DFT results

bare m-HfO$_2$($\bar{1}$11) surface, one impact of a neutral 5 eV O atom, incident along the normal, aimed at a point 0.1 Å from the highest Hf atom, on a line that passes 1.69 Å from O at the top and 0.10 Å from Hf 0.9 Å below the top, slab at 0 K by PBEsol molecular dynamics (remark: not checked against measurements; one trajectory, not a mean) => deepest penetration of the oxygen projectile beneath the uppermost slab atom (negative if it stays above that atom) -0.59 Å, greatest recoil energy of any of the slab's atoms 1.73 eV